CH3OH* decomposition to CH2OH* + H* over Ru(0001) in the presence of coadsorbed ethylcyclopentadienyl (EtCp) at 1.3 nm⁻² (lateral cell area: 1.59 nm²) was studied in optB88-vdW//rev-vdW-DF2 (remark: the same calculation in rev-vdW-DF2 missed its lab check on clean surfaces' barriers; the clean surface's cell may differ in width), where its coverage-induced shift of the transition-state energy from its clean-surface value, both relative to the gas phase equals 0.17 eV. the reaction Rh(acac)(CO)2* → Rh(acac)(CO)* + CO* on Rh(111) precovered with 10.2 Si per nm² (1.57 nm² cell, acac: acetylacetonate) was studied in r²SCAN+rVV10//rev-vdW-DF2 (remark: the same calculation in rev-vdW-DF2 missed its lab check on clean surfaces' barriers; the slab's lower magnetic state isn't used; it binds differently on the clean surface), where its coverage-induced shift of the transition-state energy from its clean-surface value, both relative to the gas phase equals 0.90 eV. the reaction AlH3(N(CH3)3)* → AlH2(N(CH3)3)* + H* on Ir(111) precovered with 11.6 F per nm² (lateral cell area: 1.03 nm²) was studied in rev-vdW-DF2 (remark: this method missed its lab check on clean surfaces' barriers; the saddle has no imaginary mode on a rigid slab; the clean surface's value is doubtful), where its coverage-induced shift of the transition-state energy from its clean-surface value, both relative to the gas phase equals -2.13 eV. Within rev-vdW-DF2, the reaction MoH2Cp2* + H* → MoHCp2* + H2* on Mo(110) precovered with 11.4 H per nm² (lateral cell area: 1.75 nm²) (remark: this method missed its lab check on clean surfaces' barriers; the barrier may be far too high, as the path may not begin at the reactant's lowest pose; the clean surface's value is doubtful; the clean surface's cell may differ in width) is found to have a coverage-induced shift of the transition-state energy from its clean-surface value, both relative to the gas phase of 0.99 eV. Within rev-vdW-DF2, the reaction Cu(dmap)2* → Cu(CH3N(CH3)CH2CH(CH2)O)(dmap)* + H* on Al-terminated θ-CuAl2(001) precovered with 5.5 CH3 per nm² (1.83 nm² cell, dmap: 1-dimethylamino-2-propoxide) (remark: this method missed its lab check on clean surfaces' barriers; the surface itself rearranges; the layer rearranges into a higher form than its reference, and a lower one may exist; it binds differently on the clean surface) is found to have a coverage-induced shift of the transition-state energy from its clean-surface value, both relative to the gas phase of 1.02 eV. Within RPBE//rev-vdW-DF2, the reaction Ir(CH2CHCH2)3* → Ir(CH2CHCH2)2(CH2CHCH)* + H* on Al/Ir-terminated IrAl(110) precovered with 2.8 CH2CHCH2 per nm² (1.79 nm² cell) (remark: the clean surface was searched harder than the layer; it binds differently on the clean surface) is found to have a coverage-induced shift of the transition-state energy from its clean-surface value, both relative to the gas phase of 0.92 eV. the dissociation of adsorbed RuF4 into adsorbed RuF3 and F on the C-covered, Al-terminated RuAl(100) surface (7.4 C nm⁻²) (lateral cell area: 1.07 nm²) was studied in r²SCAN+rVV10//rev-vdW-DF2 (remark: the same calculation in rev-vdW-DF2 missed its lab check on clean surfaces' barriers; the layer has a lower arrangement that the search missed; the surface itself rearranges; the layer rearranges into a lower form than its reference; the search may have missed a lower arrangement of the layer; further bonds break past the saddle), where its coverage-induced shift of the transition-state energy from its clean-surface value, both relative to the gas phase equals -0.08 eV. Within rev-vdW-DF2, the dissociation of adsorbed SiH3Cl into adsorbed SiH2Cl and H on F-covered, Si-terminated tetragonal MoSi2(112) (14.5 F nm⁻²) (lateral cell area: 1.24 nm²) (remark: this method missed its lab check on clean surfaces' barriers; the layer has a lower arrangement that the search missed; the surface itself rearranges; the layer rearranges into a higher form than its reference, and a lower one may exist; may include a further rebuilding of the surface; it binds differently on the clean surface) is found to have a coverage-induced shift of the transition-state energy from its clean-surface value, both relative to the gas phase of 1.05 eV.